Computed values

- a-HfO2 (6.7 OH/nm²), reaction O-H* + HfCp(NMe2)3 → O-Hf(C5H5)(NMe2)2* + HNMe2 (HfCp(NMe2)3 = (cyclopentadienyl)tris(dimethylamido)hafnium) at a full inhibitor layer of ethanol (bound by EtOH + OH* → C2H5O* + H2O; 5.9 per nm²), less one molecule per cell,, 1.19 nm² cell, gas at 10 Pa: transition-state theory on optB88-vdW//r2SCAN+rVV10 (remark: not checked against measurements; one patch of a glass that a learned potential made; with estimated vibrations) log₁₀ of the net reaction rate per surface site (s⁻¹) at 150 °C, side reactions ignored -23.1, log₁₀ of the net reaction rate per surface site (s⁻¹) at 250 °C, side reactions ignored -20.1, log₁₀ of the net reaction rate per surface site (s⁻¹) at 350 °C, side reactions ignored -18.1
- amorphous InGaZnO4 (cooled at 3 K/ps), O atom (bonded to 1 In, 1 Ga and 1 Zn; to 1 In, 2 Ga and 1 Zn without the defect; 3.65 Å from the defect) at an O vacancy (charge +2; the missing O was bonded to 1 In, 1 Ga and 2 Zn; nearest metals Zn at 1.8 Å, Zn at 1.8 Å, Ga at 2.7 Å, In at 3.0 Å and Zn at 3.0 Å): r²SCAN (remark: such values missed their lab check; a learned potential made the glass; includes a lasting rearrangement of the glass; the sign means little, as η is near 1) ¹⁷O QCC (C_Q) 3.00 MHz, asymmetry parameter of the nuclear quadrupole interaction 0.91
- α-cristobalite SiO2(101) with 4.9 single silanols per nm², etch step (*O)HfF3 + HF(g) + H2O(g) → *OH + HfF4(g) + H2O(g) (HF breaking the last Hf-O back bond, with H2O as the proton's relay; once the site has reacted with 2 HF; Hf in place of the reacting Si atom; the site also has a dative bond to *OH), 1.63 nm² cell: RPBE//r2SCAN+rVV10 (remark: not checked against measurements; the reference surface relaxed to a lower form) overall reaction energy (isolated reactants to isolated products) -0.22 eV, rxn energy (sep. reactants → sep. products, best site found) -0.24 eV, energy of the adsorbed products relative to the separated reactants -0.45 eV, combined desorption energy of the two volatile products 0.23 eV
- SiH2(NEt2)2 adsorbed on β-Si3N4(0001) with 6.0 NH2 and 6.0 NH per nm², coverage 0.67 per nm², intact: r2SCAN+rVV10 closest H···N hydrogen-bonding contact, surface N-H as donor 2.35 Å, maximum change in Si–N bond length upon adsorption 0.011 Å
- freestanding (110)-oriented ZrO2 thin film 8 cation layers thick, cut from the ferroelectric orthorhombic Pca2_1 phase, polar axis c, 1×2 cell, bare: r2SCAN+rVV10 (remark: not checked against measurements) effective CN in cation plane 1, numbered from the surface inward and averaged over both faces 5.2, effective CN in cation plane 2, numbered from the surface inward and averaged over both faces 6.6, effective CN in cation plane 3, numbered from the surface inward and averaged over both faces 6.8, effective CN in cation plane 4, numbered from the surface inward and averaged over both faces 6.8
- cubic AlRh [Pm-3m], Cu_{Al} defect: r²SCAN ΔV_rel, 216-site supercell -1.8 Å^3, distance from the point-defect atom to the closest rhodium atom 2.61 Å, Q_Bader(Cu), defect atom 0.14 e
- Si-I, B_{Si}-As_{Si} pair, charge 0, C3v symmetry, local vibrational mode: the highest of 2, 2-fold degenerate: PBEsol at r2SCAN's lattice harmonic frequency calculated in the 64-atom host supercell with one k-point 628 cm⁻¹
- clean (110) surface of molybdenum, C atom (bonded to H, O and 2 C) of intact adsorbed AlMe2(OiPr), coverage 0.89 per nm²: r2SCAN on r2SCAN+rVV10 geometries (remark: at best metastable, as a reacted form is lower) atoms-in-molecules (AIM) charge on C in the ground state 0.44 e, Bader charge on C in the core-hole state, including the charge of the hole -0.63 e, Bader electrons gained by the adsorbate upon core-hole creation (overestimates the charge transfer) 0.56
- bare tungsten(110), tetrakis(dimethylamido)hafnium adsorbed on a full inhibitor layer of butanethiol (bound by BuSH → C4H9* + S* + ½ H2; 2.7 per nm²), 1.48 nm² cell: rev-vdW-DF2//r2SCAN+rVV10 (remark: not checked against measurements) E_ads of the molecule (negative = bound) -0.77 eV
- bare ruthenium(0001), (1,3-cyclohexadiene)(p-cymene)ruthenium adsorbed on a full inhibitor layer of bis(dimethylamino)dimethylsilane (bound by SiMe2(NMe2)2 → SiC6H17N2* + ½ H2; 1.9 per nm²), 1.57 nm² cell: transition-state theory on rev-vdW-DF2//r2SCAN+rVV10 (remark: not checked against measurements; with estimated vibrations) 150 °C rate constant for desorption as the intact molecule, as log10(k/s⁻¹) 12.7
- Al0.67Sc0.33N:P (wurtzite, 2.08% of anion sites substituted), stress-free, one quasi-random Al32Sc16PN47 cell, single domain: LDA (remark: not checked against measurements) piezoelectric tensor component e33 2.75 C/m², piezoelectric tensor component e31 -0.77 C/m², piezoelectric tensor component e15 -0.25 C/m², thin-film piezoelectric stress constant e31,f (clamped) -2.68 C/m²
- an adlayer of OH on Rh(211), 1.07 nm² cell: rev-vdW-DF2 integral formation energy per adsorbate at 15.9 nm⁻², H2O(g)/H2(g) references 0.01 eV, integral formation energy per adsorbate at 16.9 nm⁻², H2O(g)/H2(g) references 0.06 eV
- AlN(10-10) surface with one NH2 on every surface Al atom and one H on every surface N atom, etch step *Al + *NH2 + HBr(g) → *Al-Br + NH3(g) (HBr turning NH2 into NH3), 0.93 nm² cell: HSE06-D3(BJ)//r2SCAN+rVV10 calculated E_gap (thin slab, incl. surface states, before reaction) 4.91 eV, HOMO level of the slab before the etch step (E_vac = 0) -5.93 eV, position of the slab's lowest empty level prior to reaction, with the vacuum level set to zero -1.01 eV, calculated E_LUMO − E_HOMO of the reacted thin slab (surface states counted, any gas product removed) 4.78 eV, vacuum-aligned highest occupied level of the product slab, free of gaseous products -6.32 eV, E_LUMO − E_vac of the slab (after the step, any gaseous product desorbed) -1.54 eV
- rock-salt MgO with 2 Be for Mg in 16 formula units, one quasi-random cell, (111) film at -2% biaxial strain, space group P1, pseudocubic axes a ≤ b ≤ c: PBEsol (remark: the same calculation in PBEsol on the r2SCAN+rVV10 structure missed its lab check) electronic contribution to the permittivity along a 3.18, ε_∞ along b 3.18, cc component of the high-frequency dielectric tensor ε_∞ 3.20
- gas-phase reaction Mo(MeCp)(CO)(NO) + Si(OH)2(OSiH3)2 → MoH(OSi(OH)(OSiH3)2)(MeCp)(CO)(NO), second reactant: a molecular model of a geminal silanol; surface modeled: silica: r2SCAN-D4//ωB97X-D3(BJ) (remark: not checked against measurements) enthalpic barrier at 298 K from infinitely separated reactants along the singlet reaction path -53.0 kJ/mol
- a-Al2O3 (7.2 OH/nm²), reaction O-H* + Mo(PhEt)2 → O-Mo(PhEt)(PhEt·H)* (Mo(PhEt)2 = bis(ethylbenzene)molybdenum) at a full inhibitor layer of acetic acid (bound by AcOH + OH* → C2H3O2* + H2O; 5.4 per nm²), less one molecule per cell,, 1.11 nm² cell, gas at 10 Pa: transition-state theory on r2SCAN+rVV10 (remark: not checked against measurements; a surface atom is drawn up, over an unknown barrier; an unconfirmed saddle; one patch of a glass that a learned potential made; the reference layer relaxed to a lower form; the slab has a lower form; with estimated vibrations) log10 of the attempt frequency for reaction from the adsorbed state in s⁻¹ at 250 °C 12.2, log10 k_fwd (k_fwd in s⁻¹, adsorbed reactant) at 250 °C -12.2